DFT results

Task: estimate the DFT (r2SCAN) result for P replacing Ni at the (011) twin boundary in NiSi with the MnP structure (substitutional at a Ni site 3.1 Å from the GB plane, one solute per 0.66 nm²) (remark: not checked against measurements).
Answer: segregation energy relative to a substitutional site in bulk NiSi (negative = favorable segregation) -0.27 eV